Si2CO6 (space group No. 5), B_C, 16.7% B doping by DFT (PBEsol) => total spin magnetic moment of the cell 1 μB, max. atomic spin moment ms 0.143 μB
ordered Sc0.25Ga0.25Al0.5N (space group No. 6), Cd_Ga, site fraction 1/4 by DFT (PBEsol) => total spin magnetic moment of the cell 1 μB, max. atomic spin moment ms 0.120 μB
ordered InP0.4As0.2Sb0.4 (space group No. 8), neutral V_In (next to 1 As and 3 Sb), supercell of 30 atoms by r2SCAN meta-GGA (remark: doubtful: the moment doesn't fit the electron count, so bands are partly filled on this k-mesh) => total spin magnetic moment of the cell 0.777 μB, max. atomic spin moment ms 0.142 μB
lithium nitride hydride (space group No. 15), C_N, site fraction 1/4 by DFT (PBEsol) => total spin magnetic moment of the cell 1 μB, max. atomic spin moment ms 0.455 μB
MoCoSi (space group No. 216), Al_Si, 12.5% Al doping by DFT (PBE) => total spin magnetic moment of the cell 4.425 μB, max. atomic spin moment ms 0.328 μB
LaBi2FeO6 (space group No. 146), neutral Fe_Bi (site 1 of 2), supercell of 30 atoms by PBE0 => total spin magnetic moment of the cell 20 μB, max. atomic spin moment ms 4.203 μB
Al4Ga3P5As2 (space group No. 160), Pb_Al (site 4 of 4), 25% Pb doping by r2SCAN meta-GGA (remark: doubtful: the moment doesn't fit the electron count, so bands are partly filled on this k-mesh) => total spin magnetic moment of the cell 0.759 μB, max. atomic spin moment ms 0.154 μB
Bi3V3N8 (space group No. 6), neutral interstitial vanadium, supercell of 28 atoms by DFT-LDA => total spin magnetic moment of the cell 0.988 μB, max. atomic spin moment ms 0.335 μB
ordered Ge0.5Si2.5N4 (space group No. 6), C_N (site 1 of 8), site fraction 1/24 by r2SCAN+D3(BJ) => total spin magnetic moment of the cell 1 μB, max. atomic spin moment ms 0.389 μB
alpha-aluminum(III) oxide, neutral V_Al, supercell of 40 atoms by r2SCAN meta-GGA => total spin magnetic moment of the cell 3 μB, max. atomic spin moment ms 0.533 μB
Rb2PtI6 (space group Fm-3m), Se substituting for I, 1 in 24 by HSE06 hybrid DFT => total spin magnetic moment of the cell 1 μB, max. atomic spin moment ms 0.512 μB
ordered GaSe0.875S0.125, neutral Ga_Se (site 3 of 3) in a sheet, supercell of 32 atoms by PBE+D3 (remark: doubtful) => total spin magnetic moment of the cell 0.328 μB, max. atomic spin moment ms 0.090 μB
Be3MgO4 (space group No. 121), Ga_Mg, site fraction 1/8 by r2SCAN meta-GGA => total spin magnetic moment of the cell 1 μB, max. atomic spin moment ms 0.136 μB
Ge3Si7 (space group Cm), Mg substituting for Si (site 2 of 7), 1 in 21 by HSEsol (remark: doubtful) => total spin magnetic moment of the cell 0.500 μB, max. atomic spin moment ms 0.062 μB
ordered YSc0.5Al0.5N2 (space group No. 160), C_N (next to 3 Al and 3 Y), site fraction 1/16 by DFT (PBE) => total spin magnetic moment of the cell 0.969 μB, max. atomic spin moment ms 0.259 μB
potassium metaniobate (space group No. 38), neutral V_K, supercell of 30 atoms by DFT (PBEsol) (remark: doubtful) => total spin magnetic moment of the cell 0.324 μB, max. atomic spin moment ms 0.029 μB